Computed values

r2SCAN+rVV10 run on In₂Sn₂S₅ in C2/m finished: field gradient Vzz (In) = -14.5 ×10²¹ V/m², field gradient's asymmetry (In) = 0.46, quadrupole coupling size (In) = 271 MHz, highest NQR line (In) = 44.4 MHz, field gradient Vzz (Sn) = -4.73 ×10²¹ V/m², field gradient's asymmetry (Sn) = 0.13
r2SCAN+rVV10 run on C₈H₈N₆O₁₂ in P1̄ finished: electrons per atom (filled shells, C 2p) = 2.3, band centre from the valence band top (filled shells, C 2p) = -4.83 eV, electrons per atom (filled shells, H 1s) = 0.7, band centre from the valence band top (filled shells, H 1s) = -4.21 eV, electrons per atom (filled shells, O 2p) = 4.3, band centre from the valence band top (filled shells, O 2p) = -3.57 eV
r²SCAN run on V₂O₃(SeO₄)₂ in C2/c finished: mean electron mass = 2.60 electron masses
r2SCAN+rVV10 run on C8H5NO4 in Pna21 finished: electrons per atom (filled shells, N 2p) = 1.9, band centre from the valence band top (filled shells, N 2p) = -7.25 eV
r2SCAN+U run on ScTi₂O₅ in Cc finished: Curie temperature = 25 K, mean field temperature = 49 K, Curie Weiss temperature = 49 K, magnon bandwidth = 47 meV, spin wave stiffness = 50 meV Å², exchange stiffness = 0.22 pJ/m
r²SCAN run on LaRh₄Zn₈ in I4/mmm finished: elastic constant (C11) = 236 GPa, elastic constant (C12) = 57.3 GPa, elastic constant (C13) = 84.2 GPa, elastic constant (C33) = 226 GPa, elastic constant (C44) = 56.3 GPa, elastic constant (C66) = 15.6 GPa
r²SCAN run on Pd₆Sn₂Ge in P6̄2m finished: volume = 16 Å³ per atom
r²SCAN run on HfCo6P4 in P-6m2 finished: states at Fermi level with spin-orbit coupling = 0.31 per eV per atom, cohesive energy with spin-orbit coupling = 4.95 eV/atom
r²SCAN run on Ti2Pd2Pt5 in C2/m finished: states at the Fermi level = 0.60 per eV per atom
r²SCAN run on CoRh3Ga2 in P4/mmm finished: log moment slope with log volume = 0.13, hydrostatic bulk modulus = 212 GPa
r2SCAN shifted to the HSE06 gap run on CaAgW₂O₈ in P1̄ finished: refractive index at long wavelengths = 2.45, electronic permittivity = 6.00, birefringence at long wavelengths = 0.880, birefringence at 589 nm = 0.361, onset of direct absorption at 1 per μm = 1.90 eV, calculated onset above band gap = 0.27 eV
r²SCAN run on WRuZn in P4/nmm finished: unscreened plasma energy of free electrons = 3.27 eV, least unscreened plasma energy over polarisations = 1.53 eV, lowest plasmon = 15.94 eV, sunlight absorbed by an opaque piece = 42 %, daylight through a 10 nm film = 13 %, width of hyperbolic range = 0.13 eV
HSE run on C₅H₅Br₅ in P2₁/c finished: calculated least direct gap = 4.90 eV, calculated band gap with spin-orbit coupling = 4.81 eV
r²SCAN run on Cu2MgSi4O12 in P-1 finished: elastic constant (C44) = 48.6 GPa, elastic constant (C55) = 74.8 GPa, elastic constant (C66) = 70.0 GPa, elastic constant (C14) = -18.3 GPa, elastic constant (C15) = -24.3 GPa, elastic constant (C16) = 56.4 GPa
r2SCAN+U run on K₃Cu₂MnCl₉ in P3̄m1 finished: volume = 23 Å³ per atom
r²SCAN run on CaMoNiP₂ in I4̄m2 finished: mean Bader charge (Ca) = 1.45 e, mean Bader charge (Mo) = 0.64 e, mean Bader charge (Ni) = -0.01 e, mean Bader charge (P) = -1.04 e
HSE run on Ba₃Sc₂Bi₄ in C2/m finished: calculated band gap = 0.7 eV
r2SCAN shifted to the HSE06 gap run on LiSbSiO₅ in C2/c finished: onset of direct absorption at 1 per μm = 5.63 eV, calculated onset above band gap = 0.80 eV, onset of direct absorption at 10 per μm = 6.46 eV, direct absorption at 589 nm = 0.00 per μm, efficiency of an ideal solar cell 0.5 μm thick by direct absorption = 0.0 %
r²SCAN run on Yb₂GaAsO₆ in C2/m finished: energy of formation = -2.4 eV per atom
r²SCAN run on CoZnGa4 in Ibam finished: electrons per atom (filled shells, Co 3d) = 8.0, band centre from the Fermi level (filled shells, Co 3d) = -2.06 eV, electrons per atom (filled shells, Zn 3d) = 10, band centre from the Fermi level (filled shells, Zn 3d) = -7.93 eV, electrons per atom (filled shells, Ga 4s) = 1.2, band centre from the Fermi level (filled shells, Ga 4s) = -6.67 eV
r2SCAN+U run on Sr₃CrSbO₇ in I4mm finished: shear modulus = 81.7 GPa, Young's modulus = 203 GPa, Poisson ratio = 0.24, density = 5.65 g/cm³, hydrostatic bulk modulus = 131 GPa, universal anisotropy index = 0.21
r²SCAN run on La₂Pd₄GeP₃ in P4mm finished: electrons per atom (filled shells, Ge 4s) = 1.3, band centre from the Fermi level (filled shells, Ge 4s) = -9.05 eV, electrons per atom (filled shells, Ge 4p) = 2.8, band centre from the Fermi level (filled shells, Ge 4p) = -3.50 eV, electrons per atom (filled shells, P 3p) = 3.6, band centre from the Fermi level (filled shells, P 3p) = -4.34 eV
r2SCAN+rVV10 run on ScBi₂ in I4/mmm finished: states at the Fermi level = 0.38 per eV per atom
r²SCAN run on V₂CrNiIr₂Al₂ in P4̄m2 finished: Curie temperature = 703 K, mean field temperature = 1200 K, Curie Weiss temperature = -1540 K, magnon bandwidth = 491 meV